DFT results

PBE+D3(BJ) gives In4SSeTe2 [P3m1] ((0001)-plane biaxial strain: -3%) an a-axis lattice constant of 4.024 angstrom, a c-axis lattice parameter of 17.30 angstrom, a density of 5.650 g/cc, an average nearest-neighbor distance ⟨dNN⟩ of 2.699 angstrom, a minimum first-shell distance around Se of 2.659 angstrom and a distance from Se to its farthest first-shell neighbor of 2.659 angstrom.
LDA gives indium gallium aluminum antimonide (In2GaAlSb4) [Pm] (remark: doubtful: it includes the strain energy of another functional's geometry) a formation energy from the elements of -0.1 eV atom⁻¹.
PET-OMat-S (machine-learned potential) gives tungsten molybdenum oxide (W3MoO12) [Pmm2] (biaxially strained by -4.5% in the (001) plane, cell otherwise fixed) a strain energy per atom of 102.4 meV/atom and an average in-plane normal stress (+ tensile, − compressive) of -27.11 GPa.
GGA-PBEsol predicts that NaCu2Br3 [Cmcm] has a mean atomic volume of 25 A^3/atom.
PBEsol+SOC gives rock-salt LaTe [Fm-3m] a mean density of states in a window of roughly ±0.2 eV centred on EF of 0.731 states/eV per atom and an average electron speed at the Fermi level of 6.040 10⁵ m/s.
GGA-PBE gives chromium niobium nitride (CrNb3N4) [R-3m] (remark: doubtful) a formation energy from the elements of -0.8 eV atom⁻¹.
GGA-PBEsol predicts that the Hf-Au-Al compound Hf2AuAl3 [R-3m] ((11-20)-plane biaxial strain: -1.2%) has a mean density of states in a window of roughly ±0.2 eV centred on EF of 0.674 states/eV per atom.
HSE predicts that cubic indium monophosphide [F-43m] ((001)-plane biaxial strain: +1%) has a calculated lowest direct bandgap of 0.919 eV. As measured, unstrained InP (cubic (-43m), F-43m) has a band gap of 1.35 eV.